Simulation summary

Crystal, Symmetry, Case, Method, Result
monoclinic Nb2W5Mo5, #12, "Re at the W position (Re_W) (next to 3 Mo, 2 Nb and 3 W), with 6.67% rhenium", r2SCAN, cell parameter a 9.550 Å; b lattice parameter 4.492 Å; cell parameter along the c axis 9.526 Å; average nearest-neighbor distance at the 8-coordinate dopant site 2.741 Å; change in average atomic volume -0.165 %
orthorhombic Ca3VN3, #63, "Cr at the vanadium position (Cr_V), site fraction 1/4", HSE06, cell parameter a 8.478 Å; b lattice parameter 10.29 Å; cell parameter along the c axis 5.039 Å; average nearest-neighbor distance at the 3-coordinate dopant site 1.783 Å; change in average atomic volume -0.520 %
tetragonal Ba2WMoO8, #82, "Cl at the O position (Cl_O) (next to 1 W), site fraction 1/16", HSE06, cell parameter a 5.727 Å; cell parameter along the c axis 12.86 Å; mean separation between the doped site and its nearest neighbour (NN) 2.431 Å; change in average atomic volume 3.864 %
tetragonal Tl2ZnSiTe4, #121, -, r2SCAN, cell parameter a 8.573 Å; cell parameter along the c axis 6.825 Å